Within r2SCAN+rVV10, Pb<sub>8</sub>CdCs<sub>6</sub> (Pa-3) is found to have a modulus of rigidity (G) of 3 GPa and an elastic modulus (E) of 9 GPa. V<sub>2</sub>TiB<sub>4</sub> (Immm) was studied in r²SCAN, where its r2SCAN electron-phonon resistivity at 300 K in the lowest-resistivity direction equals 9.94 μΩ·cm, its r2SCAN electrical resistivity anisotropy ratio (max/min) equals 1.18, its phonon contribution to the electrical resistivity at 77 K (Ziman formula) equals 0.41 μΩ·cm, its r2SCAN phonon-limited TCR at 300 K equals 0.509 % per K, its Drude mean free time of electrons at 300 K from the r2SCAN functional equals 40.1 fs and its intraband plasma energy at the r2SCAN level equals 3.33 eV. Within rev-vdW-DF2, Ca<sub>2</sub>Te<sub>5</sub>Cl<sub>2</sub> (Cmcm) is found to have a net magnetization of 0.00 μ_B/atom. Within r²SCAN, WSrO<sub>2</sub>N (Pmma) is found to have a net magnetization of 0.00 μ_B/atom. Within r²SCAN, SnHfO<sub>4</sub> (C2/c) is found to have a calculated smallest direct gap of 4.02 eV. Within r²SCAN, CmO<sub>2</sub> (Fm-3m) is found to have a highest magnetic moment on any atom of 5.94 μ_B, a spontaneous magnetization of 1.76 T, a magnitude of the spin polarization at the Fermi level of 100 % and an energy change from FM to the most stable non-FM ordering of 60 meV per magnetic atom. CdIn (P63/mmc) was studied in r2SCAN+rVV10, where its formation energy equals 0.07 eV per atom. CdBaTe<sub>2</sub> (P2<sub>1</sub>/c) was studied in HSE, where its calculated smallest direct gap equals 2.26 eV, its theoretical density equals 5.20 g/cc and its energy above the lowest-energy combination of other phases equals 66 meV per atom.